DFT results

GGA-PBE gives Sr₃MoO₆ (P2₁/c) (spin polarization neglected) a formation energy from the elements of -2.62 eV atom⁻¹.
r²SCAN predicts that SrFeRhAs₂ (I-4m2) has a formation energy from the elements of -0.73 eV atom⁻¹.
r²SCAN gives tetragonal Heusler Rh₂FeSn a calculated electronic band gap of 0.00 eV.
r2SCAN+rVV10 predicts that Cs₂HgCl₄ (P2₁/m) has a formation energy from the elements of -1.73 eV atom⁻¹.
r²SCAN predicts that Sr₄Fe₂Ti₂O₁₁ (Cc) has a mass density of 5.04 g cm⁻³, an E_compound − E_competing phases of 9 meV/atom and an E_coh per atom of 5.95 eV atom⁻¹.
r²SCAN gives CoNiBe₄ (P4/mmm) (remark: the magnetic order is undecided) a maximum local moment m_max of 0.23 μ_B, a spontaneous magnetization of 0.05 T, an absolute value of the spin polarization at EF of 20 % and a ferromagnetic stabilization energy relative to the lowest competing magnetic order of 1.9 meV per magnetic atom.
HSE predicts that Li₂HfTeO₆ (R3) has a calculated minimum vertical gap between the valence and conduction bands of 5.61 eV, a mass density of 6.53 g cm⁻³ and an E_compound − E_competing phases of -4 meV/atom.
r2SCAN+rVV10 gives FeTiF₆ (R-3) a mass density of 3.62 g cm⁻³, an E_compound − E_competing phases of -57 meV/atom and an E_coh per atom of 5.13 eV atom⁻¹.